Calculated properties

[PET-OMat-S (machine-learned potential)] NbCoPtSi2 (I-4m2): Voigt–Reuss–Hill shear modulus = 71.66 GPa, modulus of elasticity (Hill average) = 191.2 GPa, c11 = 282.5 GPa, c12 = 145.1 GPa, c13 = 136.8 GPa, c33 = 327.3 GPa
[DFT (r2SCAN)] Cs2KGaF6 (#225): E_f = -3.10 eV atom⁻¹